Computed values

| compound | symmetry | functional | density ρ [g/cm³] | mean nearest-neighbor separation [Å] | a [Å] | unit-cell edge length c [Å] | mean distance d<sub>avg</sub> of the 4 nearest atoms from the N site [Å] |
|---|---|---|---|---|---|---|---|
| trigonal Al1 Ga1 N1 Sb1 | P3m1, trigonal | DFT (PBEsol) | 5.263 | 2.117 | 3.551 | 6.718 | 2.044 |